Simulation summary

Task: estimate the r2SCAN result for a Ga dangling bond (backed by three N) with added O near the interface of SiO2 on the polar faces of GaN (at a depth of 0.6 Å in GaN, measured from interface 1 between its Ga face (0001) and SiO2) (remark: one site in one model; a lower structure may be missing; the passivant also bonds to other atoms; a nearby site is lower; a lower state of another sort isn't counted; the same calculation in HSE06 missed its lab check).
Answer: transition level above valence band of GaN (+1/-1) 0.33 eV

Q: What does HSE06 give for an N vacancy with added O near the interface of Al2O3 on GaN(0001) (at a depth of 1.5 Å in GaN, measured from interface 1 between its Ga face (0001) and Al2O3) (remark: one site in one model; a metastable level; this method missed its lab check)?
A: The transition level above valence band of GaN (0/-1) is 2.85 eV.

Q: What does TASK give for an N-Ga3 dangling bond near the polar GaN/Si₃N₄ interfaces (depth 1.1 Å in the GaN, N-polar (0001̄) face against Si₃N₄, interface 2) (remark: one site in one model; the same calculation in HSE06 failed its lab check on Si and SiC)?
A: The transition level above valence band of GaN (0/-1) is 0.84 eV.